Cu2 P1 (space group No. 225) by DFT-PBEsol → bulk modulus 140 GPa